DFT results

Compound & System & Method & Remark & Average Ti bond length [Å] & Shortest Ti bond length [Å] & CN_eff(Ti) & Maximum deviation of titanium from its ideal crystallographic position [Å] & Average Mg bond length [Å] & Shortest Mg bond length [Å] \\
\hline
(Mg, F) co-doped anatase TiO2 (1 Mg_Ti + 2 F_O in 8 f.u.) & most stable of the configurations tested, unstressed, monoclinic Cm & r2SCAN+rVV10 & not checked against measurements & 1.934 & 1.787 & 5.7 & 0.16 & 2.005 & 1.920 \\